{"compound": "rhombohedral Al2NP", "space_group": "R3m", "method": "LDA", "compression modulus [GPa]": 118}
{"compound": "triclinic B3C6P2N", "space_group": "P1", "method": "PET-OMAD-S (machine-learned potential)", "compression modulus [GPa]": 283}
{"compound": "cubic Al3GaAs4", "space_group": "Pm-3m", "method": "PBE", "compression modulus [GPa]": 80}
{"compound": "Ga3PAsSb", "space_group": "P3m1", "method": "PBEsol", "compression modulus [GPa]": 65}
{"compound": "tetragonal Sr5Ca3", "space_group": "I4/mmm", "method": "PBE", "compression modulus [GPa]": 13}
{"compound": "rhombohedral Y2AlGaO6", "space_group": "R3", "method": "r2SCAN", "compression modulus [GPa]": 151}
{"compound": "PdPt7Ge4Si4", "space_group": "Cm", "method": "MACE-MPA-0 (machine-learned potential)", "compression modulus [GPa]": 163}
{"compound": "rhombohedral K4CdP2", "space_group": "R-3m", "method": "PET-OMat-S (machine-learned potential)", "compression modulus [GPa]": 16}
{"compound": "orthorhombic CoPt2Si6", "space_group": "Immm", "method": "PET-OMat-S (machine-learned potential)", "compression modulus [GPa]": 154}
{"compound": "ilmenite LiNbO3", "experimental value": "LiNbO3 (trigonal, R3c): bulk modulus = 114.9 GPa (single crystal, 293 K, Hill average of single-crystal constants, adiabatic, resonance)", "method": "PBE", "compression modulus [GPa]": 82}
{"compound": "trigonal HfZrCN", "space_group": "P3m1", "method": "PET-MAD-S 1.6 (machine-learned potential)", "compression modulus [GPa]": 222}
{"compound": "cubic BaSnO3", "space_group": "Pm-3m", "experimental value": "bulk modulus = 145.87 GPa (cubic, ceramic, 298 K, about 95% dense, derived from measured E and G)", "method": "MACE-MPA-0 (machine-learned potential)", "compression modulus [GPa]": 133}
{"compound": "Mg3ZnSSeTe2", "space_group": "Pm", "method": "PET-OMat-S (machine-learned potential)", "compression modulus [GPa]": 42}
{"compound": "trigonal MgCd3Zn2O6", "space_group": "P3m1", "method": "MACE-MPA-0 (machine-learned potential)", "compression modulus [GPa]": 141}
{"compound": "trigonal AuAlTe2", "space_group": "P3m1", "method": "PET-OMat-S (machine-learned potential)", "compression modulus [GPa]": 42}
{"compound": "trigonal B3N2P", "space_group": "P3m1", "method": "PBEsol", "compression modulus [GPa]": 253}
{"compound": "monoclinic MoRu2IrO8", "space_group": "Pm", "method": "MACE-MPA-0 (machine-learned potential)", "compression modulus [GPa]": 227}
{"compound": "PtNiGeSi", "space_group": "P21/m", "method": "PET-OMat-S (machine-learned potential)", "compression modulus [GPa]": 142}
{"compound": "CdHgTe2", "space_group": "P-4m2", "method": "AM05", "compression modulus [GPa]": 39}
{"compound": "trigonal ZnCd2Mn3Te6", "space_group": "P312", "method": "SevenNet-l3i5 (machine-learned potential)", "remark": "not the ground state", "compression modulus [GPa]": 46}
{"compound": "tetragonal MgZnO2", "space_group": "P-4m2", "method": "SevenNet-0 (machine-learned potential)", "compression modulus [GPa]": 121}
{"compound": "Pb2ZrNbO6", "space_group": "P4/m", "method": "MACE-MPA-0 (machine-learned potential)", "compression modulus [GPa]": 147}
{"compound": "Ni8Ag2Cu2Sn3Sb", "space_group": "I4/mmm", "method": "PET-OMat-S (machine-learned potential)", "compression modulus [GPa]": 140}
{"compound": "monoclinic Si8Ge6SnC", "space_group": "Cm", "method": "PET-OMAD-S (machine-learned potential)", "compression modulus [GPa]": 82}